{"formula": "4H-SiC", "case": "complex formed by a Si-on-C antisite and a H interstitial (Si_C–Hᵢ), h configuration on the C sublattice, M(q = 0) = 1 μ_B, M(q = -1) = 0 μ_B, with the q = -1 state metastable", "xc": "HSE", "remark": "one charge is never the lowest (negative U); such values missed their lab check", "emission width at 0 K (hole capture at charge -1) [eV]": 0.49}
{"formula": "vacant O site with 2 N occupying 2 adjacent O sites, near the amorphous Al₂O₃/amorphous InGaZnO₄ interface", "case": "0.6 Å into the a-Al₂O₃ from interface 1", "xc": "HSE", "remark": "one site in one model; a lower structure may be missing; involves a charge at which two N have bonded as N2 or its anion; includes a wider rearrangement of the stack; an unsure charge correction; not checked against measurements", "passivation reaction energy (negative if exothermic) exchanging atoms with N2 molecules and O2 molecules (Fermi level at mid-gap of amorphous InGaZnO4) [eV]": 3.80}
{"formula": "product complex (PC) for the ligand exchange WOF₄(g) + AlI₃(g) → WOF₃I(g) + AlFI₂(g)", "case": "spin singlet", "xc": "r2SCAN-D4//ωB97X-D3(BJ) (ωB97X-V for some structures)", "remark": "not checked against measurements", "enthalpy at 298 K relative to the separated reactants [kJ/mol]": -119.1}
{"formula": "free-standing wz-ZnO(0001) (bulk space group P6_3mc, thickness of 10 cation layers)", "case": "2×2 slab, F⁻ on the positive side and H⁺ on the negative side, each at a coverage of 2 per 36 Å²", "xc": "one-shot HSE06 on r2SCAN+rVV10 orbitals and geometries", "remark": "not checked against measurements", "surface energy (mean of both faces, relative to the crystal and free HF at 0 K) [J/m²]": 0.27, "energy relative to the bulk wurtzite (P63mc) phase and free HF at 0 K [meV per cation]": 30.0}
{"formula": "alpha-TeO2", "sg": "P41212", "case": "K on Te's site", "xc": "DD-RSH-CAM", "highest stable charge [e]": 1, "lowest stable charge [e]": -3}
{"formula": "the aqueous cleavage of the Si-Si bond of SiHF2-SiH3 (a cluster model of silicon) by OH⁻ with N(CH3)4⁺", "case": "3 further explicit waters, etchant at 1 mol/L, its parts already together, associative path", "xc": "ωB97M-V/C-PCM//B3LYP-D4", "remark": "this method missed its lab check; the change with temperature is unreliable", "log10 of the Eyring rate per bond in s⁻¹ (80 °C, 1 mol/L of preassociated etchant)": 5.9}
{"formula": "amorphous Ga₂O₃", "case": "Ga atom (with a share of the trapped electrons; neighbours O at 1.85, 1.89 and 1.97 Å; nearest metal Ga at 2.44 Å; 5.19 Å from the defect) at interstitial H (charge -1; as a hydroxyl; nearest metals Ga at 2.4 Å, Ga at 2.5 Å, Ga at 2.6 Å, Ga at 2.6 Å and Ga at 2.9 Å)", "xc": "LAK ΔSCF on r2SCAN geometries", "remark": "not checked against measurements; a learned potential made the glass; metals trap two of the electrons; includes a lasting rearrangement of the glass; without the cell's charged background, about 0.2 eV higher per unit of positive charge", "core-level Ga 2p binding-energy shift (relative to its element's mean in the defect-free film) [eV]": 0.22}
{"formula": "reaction Ru(acac)2(CO)₂* → Ru(acac)2(CO)* + CO* on Ru(0001) precovered with 23.9 B per nm²", "case": "1.59 nm² cell, acac: acetylacetonate", "xc": "rev-vdW-DF2", "remark": "this method missed its lab check on clean surfaces' barriers; the surface itself rearranges; the barrier may be too high, as the path starts above the reactants' lowest state; the saddle has no imaginary mode on a rigid slab; the search may have missed a lower arrangement of the layer", "activation barrier from the adsorbed reactant [eV]": 1.10}
{"formula": "α-cristobalite SiO2(101) with 4.9 F per nm²", "case": "ligand transfer F* + PCl3 → Cl* + PFCl2, which hands Cl to a top Si atom (originally bonded to 3 O and 1 F), 1.63 nm² cell", "xc": "r2SCAN+rVV10", "Bader charge of the reacting Si atom at the transition state [e]": 3.33, "Bader charge of the reacting F atom at the transition state [e]": -0.82, "Bader charge of the reacting P atom at the transition state [e]": 1.67, "Bader charge of the reacting Cl atom at the transition state [e]": -0.63}
{"formula": "AlN(0001), with three F for every four top Al atoms", "case": "surface Al atom (bonded to 3 N and F; 1.8 Å below the adsorbate-free surface's top heavy atom; one of 2 alike) beside reacted HBr (split into Br (on Al) and H (on F)), coverage 1.00 per nm²", "xc": "r2SCAN ΔSCF on r2SCAN+rVV10 geometries", "remark": "its lab check passed, but had no case like this; the slab has an unscreened polarization field; other products may be lower", "final-state (screening) part of the Al 2p3/2 shift (relative to the substrate's own line) [eV]": 0.28}
{"formula": "reaction Ni(acac)2* → Ni(acac)* + acac* on Al/Ni-terminated NiAl(110) precovered with 11.0 H per nm²", "case": "1.64 nm² cell, acac: acetylacetonate", "xc": "harmonic transition-state theory on rev-vdW-DF2", "remark": "this method missed its lab check on clean surfaces' barriers; the saddle has no imaginary mode on a rigid slab; DFT didn't follow the whole path; the saddle is mainly another motion than the bond's breaking; may be too fast, as any rise to the separated fragments isn't counted", "log10 of the forward rate constant in s⁻¹ (200 °C)": 9.7, "log10 of the forward rate constant in s⁻¹ (300 °C)": 10.3, "log10 of the forward rate constant in s⁻¹ (400 °C)": 10.7, "log10 of the reaction probability per collision from the gas (300 °C, if the layer doesn't block it)": 0.0}
{"formula": "the gas-phase ion-pair formation e⁻ + AsH2(NiPr2) → AsH(NiPr2)⁺ + H⁻ + e⁻", "xc": "CCSD(T)//ωB97X-D3(BJ)", "remark": "not checked against measurements", "thermochemical threshold energy at 0 K [eV]": 8.42}